DFT results

Task: estimate the OFR2 result for Ca2AgGaN in P21/m (remark: doubtful: it includes the strain energy of another functional's geometry).
Answer: ΔH$_f$ -0.61 eV atom⁻¹